Computed values

| formula | symmetry | system | functional | 50% quantile of the κ_L-weighted phonon frequency distribution [cm-1] | 90% quantile of the κ_L-weighted phonon frequency distribution [cm-1] |
|---|---|---|---|---|---|
| CF-type Al2CaO4 | - | at 600 kelvin | DFT-r2SCAN | 160 | 369 |
| D0a Ni3Nb | - | at 600 kelvin | DFT-r2SCAN | 123 | 210 |
| MnAs2O6 | P-31m | at 300 kelvin | r²SCAN+U | 105 | 364 |
| Ca6CoN5 | P63/mcm | at 300 K | DFT-r2SCAN | 78 | 205 |